Compound  Case  Theory  Remark  Result
amorphous-phase Hf2Si2O5N2  one H2 molecule, at one cell's bottleneck, in a ring of 1 Hf, 5 Si, 4 N and 2 O atoms, centred 1.98 Å from the nearest atom of the undisturbed glass, closest contact H to O 2.15 Å  transition-state theory on r2SCAN+rVV10  not checked against measurements; a learned potential made the glass; uncertain by an order of magnitude or more; a real film may be far more permeable  log₁₀[P/(mol m⁻¹ s⁻¹ Pa⁻¹)] (that cell, dilute gas, 25 °C) -30.1; log₁₀[P/(mol m⁻¹ s⁻¹ Pa⁻¹)] (that cell, dilute gas, 200 °C) -23.8; log₁₀[P/(mol m⁻¹ s⁻¹ Pa⁻¹)] (that cell, dilute gas, 400 °C) -20.6; log₁₀[P/(mol m⁻¹ s⁻¹ Pa⁻¹)] (that cell, dilute gas, 900 °C) -17.3
amorphous GeS2  one HCl molecule, at one cell's bottleneck, centred 2.37 Å from the nearest atom of the undisturbed glass, closest contact H to S 2.01 Å  transition-state theory on r2SCAN+rVV10  not checked against measurements; a learned potential made the glass; may hold only below about 10^4 Pa; for the intact gas, which may also react with the glass; uncertain by an order of magnitude or more; a real film may be far more permeable  log₁₀[P/(mol m⁻¹ s⁻¹ Pa⁻¹)] (that cell, dilute gas, 25 °C) -21.5
amorphous-phase MgSiO3  one Ne atom, at one cell's bottleneck, in a ring of 2 Mg, 3 Si and 5 O atoms, centred 2.03 Å from the nearest atom of the undisturbed glass, closest contact Ne to O 2.31 Å  transition-state theory on r2SCAN+rVV10  not checked against measurements; a learned potential made the glass; bonds of the glass change; uncertain by an order of magnitude or more; a real film may be far more permeable  log₁₀[P/(mol m⁻¹ s⁻¹ Pa⁻¹)] (that cell, dilute gas, 25 °C) -36.4; log₁₀[P/(mol m⁻¹ s⁻¹ Pa⁻¹)] (that cell, dilute gas, 200 °C) -28.1; log₁₀[P/(mol m⁻¹ s⁻¹ Pa⁻¹)] (that cell, dilute gas, 400 °C) -23.9; log₁₀[P/(mol m⁻¹ s⁻¹ Pa⁻¹)] (that cell, dilute gas, 900 °C) -19.6
amorphous CaMgSi2O6  one N2 molecule, at one cell's bottleneck, in a ring of 2 Mg, 4 Si and 6 O atoms, centred 1.74 Å from the nearest atom of the undisturbed glass, closest contact N to Mg 2.38 Å  transition-state theory on r2SCAN+rVV10  not checked against measurements; a learned potential made the glass; bonds of the glass change; uncertain by an order of magnitude or more; a real film may be far more permeable  log₁₀[P/(mol m⁻¹ s⁻¹ Pa⁻¹)] (that cell, dilute gas, 25 °C) -48.8; log₁₀[P/(mol m⁻¹ s⁻¹ Pa⁻¹)] (that cell, dilute gas, 200 °C) -36.4; log₁₀[P/(mol m⁻¹ s⁻¹ Pa⁻¹)] (that cell, dilute gas, 400 °C) -30.1; log₁₀[P/(mol m⁻¹ s⁻¹ Pa⁻¹)] (that cell, dilute gas, 900 °C) -23.6
borosilicate glass with an atomic ratio B:Si = 4:15 (modeled as Si30B8O72)  one N2 molecule  transition-state theory on r2SCAN on r2SCAN+rVV10 geometries  not checked against measurements; the glass is a bond-switching model; may hold only below about 10^5 Pa; uncertain by an order of magnitude or more; a real film may be far more permeable  log10 permeability in mol/(m s Pa) at 25 °C (dilute-gas limit, median of 5 cells) -31.7
amorphous-phase GeSe2  one HF molecule, at one cell's bottleneck, in a ring of 13 Ge and 13 Se atoms, centred 2.9 Å from the nearest atom of the undisturbed glass, closest contact H to Se 2.40 Å  transition-state theory on r2SCAN+rVV10  not checked against measurements; a learned potential made the glass; may hold only below about 10^4 Pa; uncertain by an order of magnitude or more; a real film may be far more permeable  log₁₀[P/(mol m⁻¹ s⁻¹ Pa⁻¹)] (that cell, dilute gas, 25 °C) -11.1
amorphous-phase Sc2O3  one Ar atom, at one cell's bottleneck, centred 1.19 Å from the nearest atom of the undisturbed glass, closest contact Ar to Sc 2.52 Å  transition-state theory on r2SCAN+rVV10  not checked against measurements; a learned potential made the glass; bonds of the glass change; what the saddle joins is unconfirmed; a lower path may be missing; the top is approximate, as no saddle converged; uncertain by an order of magnitude or more; a real film may be far more permeable  log₁₀[P/(mol m⁻¹ s⁻¹ Pa⁻¹)] (that cell, dilute gas, 25 °C) -100.2; log₁₀[P/(mol m⁻¹ s⁻¹ Pa⁻¹)] (that cell, dilute gas, 200 °C) -68.4; log₁₀[P/(mol m⁻¹ s⁻¹ Pa⁻¹)] (that cell, dilute gas, 400 °C) -52.4
amorphous-phase ZrSiO4  one Ar atom  transition-state theory on r2SCAN+rVV10  not checked against measurements; a learned potential made the glass; uncertain by an order of magnitude or more; a real film may be far more permeable  log10 permeability in mol/(m s Pa) at 25 °C (dilute-gas limit, median of 5 cells) -58.4; log10 permeability in mol/(m s Pa) at 200 °C (dilute-gas limit, median of 5 cells) -42.1; log10 permeability in mol/(m s Pa) at 400 °C (dilute-gas limit, median of 5 cells) -33.8; log10 permeability in mol/(m s Pa) at 900 °C (dilute-gas limit, median of 5 cells) -25.5